According to optB88-vdW//rev-vdW-DF2, the elementary step CH3C* + O* → CH2C* + OH* on W(110) (remark: not checked against measurements) has a reaction energy for separately adsorbed reactants and products of 1.29 eV.
At the r2SCAN+rVV10 level, the reaction Ru(C5H5)* + H2 → RuH* + CpH on hydroxylated monoclinic ZrO2(-111), with 4.5 bridging OH per nm², carrying the product of O-H* + RuCp2 → O-Ru(C5H5)* + CpH (1.33 nm² cell) (remark: not checked against measurements; the precursor's own reaction is doubtful) shows an energy of the adsorbed products relative to the separated reactants of 0.26 eV, a ΔE_r for non-interacting reactants going to non-interacting products of 3.39 eV and a byproduct desorption energy, E_des of 3.13 eV.
At the rev-vdW-DF2//r2SCAN+rVV10 level, the reaction PH2C(CH3)3(g) → PHC(CH3)3* + H* (dissociative adsorption) at neighbouring atoms of two dimers in one row (bare Si and bare Si) on clean silicon (001) surface with a 2×1 reconstruction (2.36 nm² cell) (remark: not checked against measurements; the path was followed in a higher electronic state) shows an E(product) − E(separated reactants) of -1.93 eV.
According to optB88-vdW//rev-vdW-DF2, AlHCl* dissociation to AlCl* + H* at the (111) surface of iridium (remark: this method puts whole depositions too far uphill; a bond is so stretched that an adsorbate may be little more than its pieces) has a reaction energy for separately adsorbed reactants and products of 0.07 eV.
According to rev-vdW-DF2, the dissociation of adsorbed HCl into adsorbed Cl and H on Rh(111) with 6.0 preadsorbed I atoms per nm² (1.01 nm² cell) (remark: not checked against measurements) has a reaction energy for separately adsorbed reactants and products of -0.64 eV.
At the rev-vdW-DF2 level, CCHCHCHC* → CHCHCHC* + C* on Al/Sc-terminated Al3Sc(111) (remark: not checked against measurements; an adsorbed atom has sunk below the surface) shows a reaction energy for separately adsorbed reactants and products of -0.42 eV.
At the optB88-vdW//r2SCAN+rVV10 level, the reaction [C2H5O]* + Ru(EtCp)2 → EtCp* + [C2H5O]Ru(EtCp) (Ru(EtCp)2 = bis(ethylcyclopentadienyl)ruthenium) at a full inhibitor layer of ethanol (bound by EtOH → C2H5O* + ½ H2; 5.7 per nm²), less one molecule per cell, on Ru (0001), bare (1.57 nm² cell) (remark: not checked against measurements; the separated products may be too high) shows a ΔE_r for non-interacting reactants going to non-interacting products of 1.68 eV.
At the RPBE//rev-vdW-DF2 level, dissociation of adsorbed CF3CHCHC(CF3)O into CF3CCHC(CF3)O* and H* on Al-terminated θ-CuAl2(001) (remark: not checked against measurements; the surface itself rearranges) shows a reaction energy for separately adsorbed reactants and products of 0.64 eV.